Simulation summary

At the MACE-MPA-0 (machine-learned potential) level, LiAgI2O6 (No. 143) shows a volume of 16.4 Å³ per atom.
At the PBE level, a neutral Ta monovacancy in TaMoS2Se2 (No. 156) (24-atom cell, from the pure elements) (remark: doubtful: it includes the strain energy of another functional's geometry) shows a formation energy of 4.09 eV.
According to PBE+D4, C substituting for N (next to 2 B) in a sheet of AlBN2 (1 in 16) has an ionization potential of 5.18 eV.
According to r²SCAN, the (101) surface of MnSn2 (I4/mcm) (8.2 Å film) has a density of states within about 0.2 eV of the Fermi level of 0.584 states/eV per atom, a spin polarisation near the Fermi level of -29.60 % and a largest spin moment on one atom of 3.483 μB.
According to PBEsol, a neutral Si-on-Ni antisite in PtNiSi2 (Pmc21) (32-atom cell) has a density of states within about 0.4 eV of the Fermi level of 0.301 states/eV per atom.
According to HSE06@PBE, Na5SrCaP3 (I-4m2) has a calculated band gap of 1.27 eV.
At the PBEsol level, Zr2TiN3 (No. 139) (remark: doubtful: it includes the strain energy of another functional's geometry) shows a formation energy of -1.91 eV per atom.
According to LDA, HfZrTiN3 (No. 44) (remark: doubtful: it includes the strain energy of another functional's geometry) has a formation energy of -2.36 eV per atom.
At the PBEsol level, Mg3Cd4Hg2Zn3S12 (No. 157) shows a volume of 22.9 Å³ per atom.
According to MACE-MPA-0 (machine-learned potential), Ti2Nb2CoRu3 (Fmmm) has a formation energy of -0.39 eV per atom.
According to vdW-DF2, a L10 NiFe(110) slab (No. 123) (3.6 Å film) has a density of states within about 0.2 eV of the Fermi level of 1.028 states/eV per atom, a spin polarisation near the Fermi level of -67.63 % and a largest spin moment on one atom of 2.990 μB.
According to PBEsol, a (001)-oriented surface of low cristobalite (silicon dioxide) (7.1 Å film) has an ionization potential of 8.14 eV. Measurements on SiO2 (amorphous) find an ionisation energy of 9.4 eV.
At the PBEsol+D3 level, an ordered Mg0.25Cd0.75S0.5Se0.5(010) slab (No. 8) (4.2 Å film) shows an ionization potential of 6.08 eV.
At the WC level, V3Sb2 (R-3m) shows a density of states within about 0.4 eV of the Fermi level of 0.816 states/eV per atom.
According to MEAM (force field), a wurtzite aluminum nitride(10-10) slab (No. 186) (13.5 Å film) has a surface energy of 1.61 J/m².
At the PBEsol level, a RbAu4In2(101) slab (No. 140) (12.1 Å film) shows a mean distance to the nearest neighbour of 2.819 Å, a distance between the film's outermost nuclei of 11.71 Å and a shortest distance between two atoms of 2.711 Å.
At the PBEsol level, Cu substituting for Zn (site 2 of 5) in HgZn5SeTe5 (No. 156) (1 in 15) (remark: doubtful) shows a net spin moment of the cell of 0.471 μB and a largest spin moment on one atom of 0.045 μB.
According to LDA, ZrSn2GeSi2N8 (No. 6) (remark: doubtful: it includes the strain energy of another functional's geometry) has an energy of mixing from Sn3GeSi2N8 and Zr3GeSi2N8 in the Pm structure of 0.995 meV/atom.
At the PBE level, a (10-10)-oriented surface of lithium nitride (Li3N) (No. 191) (18.8 Å film) (remark: doubtful: it includes the strain energy of another functional's geometry) shows a surface energy of 0.47 J/m².
At the r²SCAN level, a RbLi2H3(11-20) slab (No. 164) (10.0 Å film) (remark: doubtful: the cells may differ in a second way, such as a distortion that only some of them made, so their differences needn't come from the stated change) shows an ionization potential of 3.01 eV.
According to r²SCAN, an ordered Sn0.5Ge0.5O2(001) slab (No. 14) (10.2 Å film) has a calculated smallest direct gap of 1.532 eV.
According to r2SCAN+D3(BJ), a 2D form of ZrSn2PtSe8 (No. 10) (1 layer) has a cleavage energy of 0.30 J/m².
At the PBE level, an ordered Ga0.5Al0.5N(11-20) slab (No. 156) (6.3 Å film) shows an ionization potential of 5.82 eV.
At the HSE03 level, an ordered Sc0.5Ga0.5N(10-10) slab (No. 166) (5.4 Å film) (remark: doubtful: the cells may differ in a second way, such as a distortion that only some of them made, so their differences needn't come from the stated change) shows an ionization potential of 3.95 eV.
According to PBE, an ordered Hf0.5Zr0.5O2(010) slab (No. 11) (7.2 Å film) has an electron affinity of 2.36 eV.
According to revTPSS, a sheet of W2MoTeS3Se2 has a formation energy of -0.65 eV per atom.
At the PBE+D3(BJ) level, TiSnSe4 (P2/m) shows a density of states within about 0.4 eV of the Fermi level of 0.351 states/eV per atom.
According to PBEsol, a GaAl3N3P(11-20) slab (No. 156) (4.9 Å film) has an electron affinity of 3.81 eV.
According to PBE, the (11-20) surface of Ga5P2As3 (R3m) (5.9 Å film) has an ionization potential of 5.03 eV.
At the HSE06@PBE level, the (100) surface of theta-Al2O3 (C2/m) (22.9 Å film) shows an ionization potential of 8.15 eV.
At the revPBE level, a 2D form of ordered W0.5Mo0.5O2 shows a calculated band gap of 1.10 eV.
At the PBEsol level, TiVW2O10 (Pmm2) (remark: doubtful: it includes the strain energy of another functional's geometry) shows an energy of mixing from TiWO5 and VWO5 in the Pmm2 structure of 5.088 meV/atom.